Simulation summary

Task: estimate the r2SCAN+D3(BJ) result for monoclinic ZrNbS4 (P2/m).
Answer: avg. NN distance at the Zr site (6 neighbors) 2.549 angstrom